First-principles data

ωB97M-V/SMD//B3LYP-D4 with no outer waters and a literature proton hydration energy predicts that the formation of [TaOF3(OH)2]²⁻(aq) and H⁺(aq) from [TaOF3(OH)(H2O)]⁻(aq) (remark: this method missed its lab check; the method's mean absolute error on like measurements is 4.1 log units) has a pK_a at 25 °C of 8.7 and a standard Gibbs free energy of reaction at 25 °C of 49.6 kJ mol⁻¹.
LC-ωPBE-D3(BJ)/SMD//B3LYP-D4 with no outer waters and a literature proton hydration energy gives the formation of [Ni(C2H4O7P2)(H2O)4]²⁻(aq) and H⁺(aq) from [Ni(C2H5O7P2)(H2O)4]⁻(aq) (ligand, in any protonation state: 1-hydroxyethane-1,1-diphosphonate) (remark: the same calculation in ωB97M-V/SMD missed its lab check; the method's mean absolute error on like measurements is 4.1 log units) a pK_a at 25 °C of 10.8.
r2SCAN-D4/SMD//B3LYP-D4 with no outer waters and a literature proton hydration energy predicts that the acid–base equilibrium [Ru(C2H3N3)(H2O)5]³⁺ ⇌ H⁺ + [Ru(C2H3N3)(OH)(H2O)4]²⁺ in aqueous medium (ligand, in any protonation state: 1,2,4-triazole) (remark: the same calculation in ωB97M-V/SMD missed its lab check; the method's mean absolute error on like measurements is 4.0 log units) has a pK_a at 25 °C of -7.1.
ωB97M-V/C-PCM//B3LYP-D4 with no outer waters and a literature proton hydration energy predicts that the protolytic equilibrium [Sb(C4H4O6)(OH)(H2O)] ⇌ H⁺ + [Sb(C4H3O6)(OH)]⁻ + H2O in aqueous medium (ligand, in any protonation state: L-tartrate) (remark: the same calculation in ωB97M-V/SMD missed its lab check) has a pK_a at 25 °C of 4.2.
r2SCAN-D4/SMD//B3LYP-D4 with 12 explicit outer waters predicts that the aqueous equilibrium [ZnCl(H2O)5]⁺ ⇌ [ZnCl(OH)(H2O)2] + 2 H2O + H⁺ (remark: the same calculation in ωB97M-V/SMD missed its lab check; the method's mean absolute error on like measurements is 2.6 log units) has a pK_a at 25 °C of 4.9.
PBE0-D3(BJ)/SMD//B3LYP-D4 with no outer waters and a literature proton hydration energy gives the acid dissociation [Si(C2O4)2(H2O)2] ⇌ [Si(C2O4)2(OH)(H2O)]⁻ + H⁺ in water (ligand, in any protonation state: oxalate) (remark: the same calculation in ωB97M-V/SMD missed its lab check; the method's mean absolute error on like measurements is 4.1 log units) a pK_a at 25 °C of -8.2.
ωB97M-V/SMD//B3LYP-D4 with 12 explicit outer waters gives the formation of [WO2(C2O4)(OH)2]²⁻(aq) and H⁺(aq) from [WO2(C2O4)(OH)(H2O)]⁻(aq) (ligand, in any protonation state: oxalate) (remark: this method missed its lab check; the method's mean absolute error on like measurements is 1.6 log units; a structure keeps a stray imaginary mode) a pK_a at 25 °C of 3.0 and a standard Gibbs free energy of reaction at 25 °C of 17.2 kJ mol⁻¹.
ωB97M-V/SMD//B3LYP-D4 with 12 explicit outer waters plus a DLPNO-CCSD(T) correction found without them predicts that the aqueous deprotonation C8H5O4⁻ → C8H4O4²⁻ + H⁺ (ligand, in any protonation state: phthalate) (remark: the method's mean absolute error on like measurements is 1.0 log units) has a pK_a at 25 °C of 4.0.
LC-ωPBE-D3(BJ)/SMD//B3LYP-D4 with no outer waters and a literature proton hydration energy predicts that the aqueous equilibrium [GaCl(H2O)5]²⁺ ⇌ [GaCl(OH)(H2O)4]⁺ + H⁺ (remark: the same calculation in ωB97M-V/SMD missed its lab check; the method's mean absolute error on like measurements is 4.1 log units) has a pK_a at 25 °C of 0.4.
PBE0-D3(BJ)/SMD//B3LYP-D4 with 12 explicit outer waters gives the acid dissociation [ZrCl(OH)(H2O)6]²⁺ ⇌ [ZrCl(OH)2(H2O)3]⁺ + 2 H2O + H⁺ in water (remark: the same calculation in ωB97M-V/SMD missed its lab check; the method's mean absolute error on like measurements is 2.2 log units) a pK_a at 25 °C of -4.0.
LC-ωPBE-D3(BJ)/SMD//B3LYP-D4 with no outer waters and a literature proton hydration energy gives [Ru(NH2OH)(H2O)5]²⁺(aq) ⇌ [Ru(NH2OH)(OH)(H2O)4]⁺(aq) + H⁺(aq) (ligand, in any protonation state: hydroxylamine) (remark: the same calculation in ωB97M-V/SMD missed its lab check; the method's mean absolute error on like measurements is 4.1 log units) a pK_a at 25 °C of 8.9.
DLPNO-CCSD(T)/CBS//B3LYP-D4 plus ωB97M-V/SMD solvation with no outer waters and a literature proton hydration energy predicts that [Si(C2H4NO2)2(OH)2](aq) + H2O ⇌ [Si(C2H4NO2)2(OH)3]⁻(aq) + H⁺(aq) (ligand, in any protonation state: glycinate) (remark: the same calculation in ωB97M-V/SMD missed its lab check; the method's mean absolute error on like measurements is 4.4 log units) has a pK_a at 25 °C of 16.3.
ωB97M-V/SMD//B3LYP-D4 with no outer waters and a literature proton hydration energy gives [Pt(NH3)2(H2O)2]²⁺(aq) ⇌ [Pt(NH3)2(OH)(H2O)]⁺(aq) + H⁺(aq) (remark: this method missed its lab check; the method's mean absolute error on like measurements is 4.1 log units) a pK_a at 25 °C of 1.4 and a standard Gibbs free energy of reaction at 25 °C of 8.2 kJ mol⁻¹.
PBE0-D3(BJ)/SMD//B3LYP-D4 with no outer waters and a literature proton hydration energy gives the acid dissociation [FeF3(H2O)3] ⇌ [FeF3(OH)(H2O)2]⁻ + H⁺ in water (remark: the same calculation in ωB97M-V/SMD missed its lab check; the method's mean absolute error on like measurements is 4.1 log units) a pK_a at 25 °C of 7.9.
r2SCAN-D4/SMD//B3LYP-D4 with 12 explicit outer waters gives the aqueous equilibrium [Al(C2H7O7P2)(H2O)4]²⁺ + H2O ⇌ [Al(C2H6O7P2)(H2O)5]⁺ + H⁺ (ligand, in any protonation state: 1-hydroxyethane-1,1-diphosphonate) (remark: the same calculation in ωB97M-V/SMD missed its lab check; the method's mean absolute error on like measurements is 2.6 log units) a pK_a at 25 °C of -0.3.
PBE0-D3(BJ)/SMD//B3LYP-D4 with no outer waters and a literature proton hydration energy gives the aqueous equilibrium [WO2F(OH)2(H2O)]⁻ ⇌ [WO3F(OH)]²⁻ + H2O + H⁺ (remark: the same calculation in ωB97M-V/SMD missed its lab check; the method's mean absolute error on like measurements is 4.1 log units) a pK_a at 25 °C of 10.6.